When one added water molecule (whole or as two hydroxyls) in amorphous InGaZnO4 (cooled at 3 K/ps) (mean over sites beside voids, Fermi level at the conduction band minimum, against water vapour) is calculated with HISS (remark: a learned potential made the glass; not checked against measurements, and a related check on crystals missed; without dispersion), the formation energy (charge 0, as two hydroxyls) is -1.08 eV and the formation energy (charge 0, as a whole molecule) is -0.36 eV.